Calculated properties

Crystal & Space group & System & Functional & Remark & Result \\
\hline
Zr$_{2}$ZnAl(100) surface & I4/mmm & 10.7 Å thick & r2SCAN+SOC & - & DOS within ~0.2 eV of E$_{F}$ 0.920 states/eV per atom \\
Mg4Rh2SnGe & P-6m2 & (11-20) surface, 6.6 Å film & r2SCAN meta-GGA & - & DOS within ~0.2 eV of E$_{F}$ 0.519 states/eV per atom \\
Rh$_{4}$Co$_{5}$(110) surface & I4/mmm & 10.8 Å thick & HSE06 hybrid DFT & - & DOS within ~0.2 eV of E$_{F}$ 0.431 states/eV per atom; spin polarization ratio near the Fermi energy -51.39 %; largest single-site spin moment (m$_{max}$) 2.273 Bohr magnetons \\
Ti5Au2Al & I4/mmm & (100) surface, 6.0 Å film & HSEsol & - & DOS within ~0.2 eV of E$_{F}$ 0.579 states/eV per atom \\
molybdenum monophosphide (MoP) & I4$_{1}$md & (110) slab, 7.9 Å thick & BEEF-vdW & - & DOS within ~0.2 eV of E$_{F}$ 0.852 states/eV per atom \\
In$_{2}$GaTe$_{3}$ & I4/mmm & - & SCAN+rVV10 & - & DOS within ~0.2 eV of E$_{F}$ 0.431 states/eV per atom \\
Rh$_{3}$Al$_{4}$ & R$\bar{3}$m & - & optB86b-vdW & - & DOS within ~0.2 eV of E$_{F}$ 0.474 states/eV per atom \\
nickel monogermanide (NiGe) & P4/nmm & (001) slab, 19.2 Å thick & r2SCAN meta-GGA & doubtful & DOS within ~0.2 eV of E$_{F}$ 0.474 states/eV per atom \\
VNi2Al & P4/mmm & - & PBEsol+SOC & - & DOS within ~0.2 eV of E$_{F}$ 0.921 states/eV per atom \\
Pd$_{2}$Au$_{5}$Ag$_{2}$ & - & film with its surfaces parallel to the (001) planes, ~8 Å thick, indexed on the ordered crystal's axes, outermost Au replaced by Hg & DFT (PBEsol) & - & DOS within ~0.2 eV of E$_{F}$ 0.311 states/eV per atom \\
BaZnGa & P6$_{3}$/mmc & - & TM & - & DOS within ~0.2 eV of E$_{F}$ 0.854 states/eV per atom \\
NbW & - & film with its surfaces parallel to the (010) planes, ≈11-Å-thick layer, film plane {100} in the underlying cubic frame, outermost W exchanged for Re & HSE06 hybrid DFT & - & DOS within ~0.2 eV of E$_{F}$ 0.683 states/eV per atom \\
D019 Ti3Sn & P63/mmc & - & HISS & - & DOS within ~0.2 eV of E$_{F}$ 0.773 states/eV per atom \\
Sc$_{5}$GeS$_{4}$ & - & film with its surfaces parallel to the (110) planes, ≈12-Å-thick layer, film plane {210} in the underlying cubic frame, outermost Sc exchanged for Lu & mBEEF & - & DOS within ~0.2 eV of E$_{F}$ 0.461 states/eV per atom \\
NiCu2Al3 & P4/mmm & - & DFT-LDA & - & DOS within ~0.2 eV of E$_{F}$ 0.229 states/eV per atom \\
TaNiCu & P$\bar{6}$m2 & - & HSE06 hybrid DFT & - & DOS within ~0.2 eV of E$_{F}$ 0.531 states/eV per atom; Fermi velocity averaged over the Fermi surface 6.182 10⁵ m/s \\
Sc3CuO & Cmcm & (110) surface, 12.5 Å film & r2SCAN meta-GGA & - & DOS within ~0.2 eV of E$_{F}$ 0.811 states/eV per atom \\
Au$_{3}$Cu & - & film with its surfaces parallel to the (0001) planes, ~12 Å thick ({0001} of the parent hexagonal lattice), outermost Au replaced by Ag & DFT (PBEsol) & doubtful & DOS within ~0.2 eV of E$_{F}$ 0.505 states/eV per atom \\
BaRh$_{2}$In(11$\bar{2}$0) surface & R$\bar{3}$m & 4.6 Å thick & r2SCAN meta-GGA & - & DOS within ~0.2 eV of E$_{F}$ 0.979 states/eV per atom \\
Sc$_{5}$GeTe$_{5}$(100) surface & C2/m & 6.0 Å thick & HISS & - & DOS within ~0.2 eV of E$_{F}$ 0.267 states/eV per atom \\
Mn$_{3}$Sn$_{2}$(10$\bar{1}$1) surface & R$\bar{3}$m & 17.8 Å thick & DFT (PBEsol) & not the ground state; doubtful & DOS within ~0.2 eV of E$_{F}$ 0.961 states/eV per atom \\
AuSn$_{4}$Sb(001) surface & C2/c & 11.8 Å thick & r2SCAN-L & - & DOS within ~0.2 eV of E$_{F}$ 0.470 states/eV per atom \\
NiAu$_{2}$Zn$_{3}$ & P4/mmm & - & r2SCAN meta-GGA & - & DOS within ~0.2 eV of E$_{F}$ 0.335 states/eV per atom \\
AuGa(11$\bar{2}$0) surface & P6$_{3}$/mmc & 9.6 Å thick & HSE06 hybrid DFT & - & DOS within ~0.2 eV of E$_{F}$ 0.335 states/eV per atom \\
ScRhCu$_{2}$(100) surface & I4/mmm & 3.7 Å thick & HSE06 hybrid DFT & - & DOS within ~0.2 eV of E$_{F}$ 0.256 states/eV per atom \\
TaNbW6 & Imm2 & (100) surface, 7.9 Å film & r2SCAN meta-GGA & - & DOS within ~0.2 eV of E$_{F}$ 0.894 states/eV per atom \\
TiTaO4 & P2/c & (001) surface, 7.5 Å film & DFT (PBEsol) & - & DOS within ~0.2 eV of E$_{F}$ 0.461 states/eV per atom; spin polarization ratio near the Fermi energy 70.21 %; largest single-site spin moment (m$_{max}$) 0.703 Bohr magnetons \\
nickel monoboride (NiB) & I4$_{1}$/amd & (110) slab, 5.2 Å thick & HSEsol & - & DOS within ~0.2 eV of E$_{F}$ 0.219 states/eV per atom \\
Zr$_{2}$Ge(10$\bar{1}$0) surface & P$\bar{6}$2m & 19.2 Å thick & DFT (PBEsol) & - & DOS within ~0.2 eV of E$_{F}$ 0.840 states/eV per atom \\
MnAl$_{2}$Ge & Cmcm & - & r2SCAN-L & - & DOS within ~0.2 eV of E$_{F}$ 0.217 states/eV per atom; spin polarization ratio near the Fermi energy 10.85 %; largest single-site spin moment (m$_{max}$) 0.851 Bohr magnetons \\
Y$_{5}$ZrSb$_{6}$(010) surface & C2/m & 12.8 Å thick & r2SCAN+SOC & - & DOS within ~0.2 eV of E$_{F}$ 0.321 states/eV per atom \\
ScHfNi(001) surface & Pnma & 7.6 Å thick & mBEEF & - & DOS within ~0.2 eV of E$_{F}$ 1.054 states/eV per atom \\